DFT results

## monoclinic CuNiMnTe3 (P21/m, No. 11)
r2SCAN+rVV10 results
volume: 23 Å³ per atom

## tetragonal ScPt2Ag (P4/mmm, No. 123)
r2SCAN results
nearest neighbours (Pt–Ag): 2.82 Å
nearest neighbours (Sc–Pt): 2.82 Å

## cubic Cs2KUBr6 (Fm-3m, No. 225)
r2SCAN+U results
highest NQR line (Br): 16.0 MHz

## rhombohedral RbFe(SeO3)(SeO4) (R-3m, No. 166)
r2SCAN+U results
hole mass (in the ab plane): 4.1 m_e
hole mass (along c): 42 m_e